Compound, Space group, Case, Method, Result
Ti₃Mo, "P4/nmm, #129", -, MACE-MPA-0 (machine-learned potential), ΔE_f 0.0 eV/atom
TaWPt₆, "P6̄m2, #187", -, vdW-DF, ΔE_f -0.4 eV/atom
Pd2PtAg, P4/mmm, -, PBEsol+SOC, minimum optical phonon frequency ω_min at the Γ point (imaginary modes negative) 88.49 1/cm
Y₂AuO₂, "I4/mmm, #139", -, HSE06, minimum optical phonon frequency ω_min at the Γ point (imaginary modes negative) 50.43 1/cm
CaIn4Sb2, R-3m, -, LDA, calculated band gap 0.0 eV
LaIrGe, "I4₁md, #109", -, PBEsol, ab-plane electron-phonon resistivity at 300 K 123.9 μΩ cm; phonon resistivity ρ_ph parallel to c at T = 300 K 102.6 μΩ cm; electron-phonon mass enhancement parameter λ 0.804; electronic mean free path at T = 300 K 3.310 nm
Cu2Al2SeS3, C2, +1% uniaxial strain along [010], BLYP, calculated lowest direct band-gap energy E_dir 1.630 eV
ZnTiO₃, "P1̄, #2", -, HSE06, V/N 14 Å^3/atom
MgSe, R3m, -, LDA, E − E_ZB -3.20 meV per atom
LiTaOsPb, "F4̄3m, #216", -, LDA, calculated band gap 0.6 eV
MgY₂F₈, "C2/m, #12", "+3% strain along the [010] axis, no transverse cell relaxation", revPBE0, calculated band gap 10.4 eV
K₄InI₃Br₂, "C2/m, #12", uniaxial [010] strain of +3%, DD-r2SCANH, calculated lowest direct band-gap energy E_dir 4.735 eV